Calculated properties

Nb2CoNi3 (space group P63/mmc) by r²SCAN (remark: doubtful) => isotropic shear modulus μ (Hill approximation) 85.54 GPa, polycrystalline Young's modulus (Hill) 219.9 GPa, c11 287.5 GPa, c12 100.7 GPa, c13 111.5 GPa, c33 320.5 GPa
BaPdSiGe2 (space group I4mm) by MACE-MPA-0 (machine-learned potential) => isotropic shear modulus μ (Hill approximation) 31.22 GPa, polycrystalline Young's modulus (Hill) 80.77 GPa, c11 107.0 GPa, c12 42.48 GPa, c13 44.17 GPa, c33 110.8 GPa
CoAsO4 (space group Imma) by PET-OMat-S (machine-learned potential) => isotropic shear modulus μ (Hill approximation) 69.53 GPa, polycrystalline Young's modulus (Hill) 171.7 GPa, ν (Hill average) 0.235, v_L (polycrystal) 6.288 km/s, transverse sound velocity v_t of the polycrystalline aggregate 3.702 km/s, elastic Debye temperature θ_D 552.7 K
FeAl6Si2 (space group P-62m) by MACE-MPA-0 (machine-learned potential) => isotropic shear modulus μ (Hill approximation) 26.62 GPa, polycrystalline Young's modulus (Hill) 72.70 GPa, c11 125.2 GPa, c12 77.44 GPa, c13 76.58 GPa, c33 103.0 GPa
LaY4Bi4Sb (space group Immm) by MACE-MPA-0 (machine-learned potential) => isotropic shear modulus μ (Hill approximation) 29.92 GPa, polycrystalline Young's modulus (Hill) 75.15 GPa, maximum zone-centre vibrational frequency of the computational cell 149.3 1/cm, formation energy referenced to the Immm phases of La5Bi4Sb and Y5Bi4Sb 7.664 meV atom⁻¹, ν (Hill average) 0.256, v_L (polycrystal) 3.510 km/s
CdHg3S2Te2 (space group R3m) by PBEsol => isotropic shear modulus μ (Hill approximation) 13.94 GPa, polycrystalline Young's modulus (Hill) 38.10 GPa, c11 70.15 GPa, c12 36.78 GPa, c13 33.67 GPa, c33 79.73 GPa
Rb4KF5 (space group I4/mmm) by PBEsol => isotropic shear modulus μ (Hill approximation) 14.94 GPa, polycrystalline Young's modulus (Hill) 38.34 GPa, c11 48.24 GPa, c12 26.48 GPa, c13 13.72 GPa
RhAl2 (space group Fm-3m) by MACE-MPA-0 (machine-learned potential) => isotropic shear modulus μ (Hill approximation) 37.82 GPa, polycrystalline Young's modulus (Hill) 102.5 GPa, c11 152.0 GPa, c12 101.3 GPa, c44 49.42 GPa, ν (Hill average) 0.355
H3SBr (space group R3m) by LDA (remark: doubtful: it relaxed to a cell whose proportions differ from the given one's by over 8%) => isotropic shear modulus μ (Hill approximation) 10.53 GPa, polycrystalline Young's modulus (Hill) 27.26 GPa, c11 54.37 GPa, c12 17.05 GPa, c13 16.31 GPa, c33 19.40 GPa
Ba2SrAl2SnO9 (space group P-3m1) by MACE-MPA-0 (machine-learned potential) => isotropic shear modulus μ (Hill approximation) 71.98 GPa, polycrystalline Young's modulus (Hill) 184.5 GPa, c11 243.7 GPa, c12 96.56 GPa, c13 86.50 GPa, c33 240.8 GPa
RuNi4Al5 (space group P4/m) by MACE-MPA-0 (machine-learned potential) => isotropic shear modulus μ (Hill approximation) 79.71 GPa, polycrystalline Young's modulus (Hill) 207.2 GPa, c11 272.2 GPa, c12 97.29 GPa, c13 143.9 GPa, c33 240.0 GPa
NiPd5C2 (space group C2) by PET-OMat-S (machine-learned potential) => isotropic shear modulus μ (Hill approximation) 47.32 GPa, polycrystalline Young's modulus (Hill) 128.7 GPa, maximum zone-centre vibrational frequency of the computational cell 587.8 1/cm, formation energy referenced to the R-3c phases of Ni3C and Pd3C 23.43 meV atom⁻¹, ν (Hill average) 0.360, v_L (polycrystal) 4.664 km/s
MgPt2Al (space group P4/mmm) by PET-OMat-S (machine-learned potential) => isotropic shear modulus μ (Hill approximation) 61.66 GPa, polycrystalline Young's modulus (Hill) 161.7 GPa, c11 226.0 GPa, c12 83.70 GPa, c13 116.3 GPa, c33 198.1 GPa
Y2Ni8SiGe (space group Immm) by PET-OMat-S (machine-learned potential) => isotropic shear modulus μ (Hill approximation) 66.50 GPa, polycrystalline Young's modulus (Hill) 173.4 GPa, maximum zone-centre vibrational frequency of the computational cell 382.0 1/cm, formation energy referenced to the Cmmm phases of YNi4Si and YNi4Ge -0.239 meV atom⁻¹, ν (Hill average) 0.303, v_L (polycrystal) 5.607 km/s
Ti4SiBi2 (space group I4/mcm) by MACE-MPA-0 (machine-learned potential) => isotropic shear modulus μ (Hill approximation) 54.24 GPa, polycrystalline Young's modulus (Hill) 137.0 GPa, c11 165.3 GPa, c12 49.77 GPa, c13 61.20 GPa, c33 197.4 GPa
PbSn3Te4 (space group Cmmm) by PET-OMAD-S (machine-learned potential) => isotropic shear modulus μ (Hill approximation) 22.19 GPa, polycrystalline Young's modulus (Hill) 57.10 GPa, ν (Hill average) 0.287, v_L (polycrystal) 3.244 km/s, transverse sound velocity v_t of the polycrystalline aggregate 1.773 km/s, elastic Debye temperature θ_D 186.2 K
Sr2Zr3O8 (space group C2/m) by PBEsol => isotropic shear modulus μ (Hill approximation) 48.30 GPa, polycrystalline Young's modulus (Hill) 127.0 GPa, ν (Hill average) 0.315, v_L (polycrystal) 6.057 km/s, transverse sound velocity v_t of the polycrystalline aggregate 3.148 km/s, elastic Debye temperature θ_D 424.2 K
MgZn2SSe2 (space group I-4m2) by SevenNet-0 (machine-learned potential) => isotropic shear modulus μ (Hill approximation) 22.38 GPa, polycrystalline Young's modulus (Hill) 59.45 GPa, c11 93.99 GPa, c12 29.01 GPa, c13 48.50 GPa, c33 78.54 GPa
SrCaPd2Ga4Si2 (space group C2) by PET-OMat-S (machine-learned potential) => isotropic shear modulus μ (Hill approximation) 29.56 GPa, polycrystalline Young's modulus (Hill) 77.64 GPa, maximum zone-centre vibrational frequency of the computational cell 316.7 1/cm, formation energy referenced to the Imm2 phases of CaPdGa2Si and SrPdGa2Si 3.328 meV atom⁻¹, ν (Hill average) 0.313, v_L (polycrystal) 4.330 km/s
BaRuPF (space group P4/nmm) by PET-MAD-S 1.6 (machine-learned potential) => isotropic shear modulus μ (Hill approximation) 42.25 GPa, polycrystalline Young's modulus (Hill) 106.1 GPa, c11 146.2 GPa, c12 48.28 GPa, c13 41.87 GPa, c33 103.8 GPa
CaAuInGa (space group Cmc2_1) by PET-OMat-S (machine-learned potential) => isotropic shear modulus μ (Hill approximation) 26.18 GPa, polycrystalline Young's modulus (Hill) 67.95 GPa, ν (Hill average) 0.298, v_L (polycrystal) 3.414 km/s, transverse sound velocity v_t of the polycrystalline aggregate 1.832 km/s, elastic Debye temperature θ_D 215.9 K
CaIrAlGa5 (space group P4mm) by SevenNet-0 (machine-learned potential) => isotropic shear modulus μ (Hill approximation) 11.05 GPa, polycrystalline Young's modulus (Hill) 31.51 GPa, maximum zone-centre vibrational frequency of the computational cell 321.7 1/cm, formation energy referenced to the P4/mmm phases of CaIrGa6 and CaIrAl6 29.87 meV atom⁻¹, ν (Hill average) 0.426, v_L (polycrystal) 3.626 km/s
LiCdInSe3 (space group Cm) by MACE-MPA-0 (machine-learned potential) => isotropic shear modulus μ (Hill approximation) 14.01 GPa, polycrystalline Young's modulus (Hill) 36.68 GPa, ν (Hill average) 0.309, v_L (polycrystal) 3.294 km/s, transverse sound velocity v_t of the polycrystalline aggregate 1.733 km/s, elastic Debye temperature θ_D 190.1 K
Ti2Nb2GaC3 (space group P6_3/mmc) by PET-OMat-S (machine-learned potential) => isotropic shear modulus μ (Hill approximation) 118.4 GPa, polycrystalline Young's modulus (Hill) 292.1 GPa, c11 350.6 GPa, c12 110.6 GPa, c13 109.8 GPa, c33 290.8 GPa
CaRuSn (space group P4/nmm) by PET-OMAD-S (machine-learned potential) => isotropic shear modulus μ (Hill approximation) 23.94 GPa, polycrystalline Young's modulus (Hill) 63.07 GPa, c11 125.3 GPa, c12 39.28 GPa, c13 30.69 GPa, c33 80.10 GPa
In2TeSe (space group P-3m1) by SevenNet-0+D3(BJ) (machine-learned potential) => isotropic shear modulus μ (Hill approximation) 7.15 GPa, polycrystalline Young's modulus (Hill) 19.80 GPa, c11 51.05 GPa, c12 23.80 GPa, c13 15.24 GPa, c33 48.74 GPa
Ta3W5 (space group R32) by PET-OMAD-S (machine-learned potential) => isotropic shear modulus μ (Hill approximation) 106.0 GPa, polycrystalline Young's modulus (Hill) 279.6 GPa, maximum zone-centre vibrational frequency of the computational cell 245.8 1/cm, ΔH_mix from the Pm-3n end members W and Ta -51.44 meV atom⁻¹, ν (Hill average) 0.319, v_L (polycrystal) 4.676 km/s
Sr2SO5 (space group C2) by SevenNet-0 (machine-learned potential) => isotropic shear modulus μ (Hill approximation) 18.13 GPa, polycrystalline Young's modulus (Hill) 47.87 GPa, maximum zone-centre vibrational frequency of the computational cell 789.7 1/cm, ν (Hill average) 0.320, v_L (polycrystal) 4.207 km/s, transverse sound velocity v_t of the polycrystalline aggregate 2.163 km/s
MnFe8Co3Ni4 (space group P4mm) by PET-OMat-S (machine-learned potential) => isotropic shear modulus μ (Hill approximation) 67.92 GPa, polycrystalline Young's modulus (Hill) 174.2 GPa, c11 263.4 GPa, c12 16.12 GPa, c13 110.8 GPa, c33 204.6 GPa
HgZn2Te3 (space group P3m1) by Stillinger-Weber (force field) => isotropic shear modulus μ (Hill approximation) 18.12 GPa, polycrystalline Young's modulus (Hill) 48.42 GPa, c11 79.51 GPa, c12 38.39 GPa, c13 33.67 GPa, c33 72.93 GPa
Ti3MoIr2 (space group Cmmm) by PET-MAD-S 1.6 (machine-learned potential) => isotropic shear modulus μ (Hill approximation) 83.95 GPa, polycrystalline Young's modulus (Hill) 218.9 GPa, ν (Hill average) 0.304, v_L (polycrystal) 5.108 km/s, transverse sound velocity v_t of the polycrystalline aggregate 2.713 km/s, elastic Debye temperature θ_D 364.8 K
Ta3GaN (space group Cmcm) by PET-OMat-S (machine-learned potential) => isotropic shear modulus μ (Hill approximation) 79.37 GPa, polycrystalline Young's modulus (Hill) 211.9 GPa, ν (Hill average) 0.335, v_L (polycrystal) 4.729 km/s, transverse sound velocity v_t of the polycrystalline aggregate 2.356 km/s, elastic Debye temperature θ_D 322.4 K